DFT results

Compound & Symmetry & System & Method & Remark & Principal ⁶⁹Ga hyperfine value (smallest in size) [MHz] & Principal ⁶⁹Ga hyperfine value (middle in size) [MHz] & Principal ⁶⁹Ga hyperfine value (largest in size) [MHz] \\
\hline
wurtzite GaN & P63mc & B on Ga's site next to Mn on Ga's site, charge +2, spin 1, about Cs symmetry, nucleus: Ga with 4 N at 1.92 to 2.00 Å, 3.16 Å from the atom with the most spin, mean of 2 alike & HSE06 & the isotropic part lacks core polarization & 31.1 & 31.5 & 37.3 \\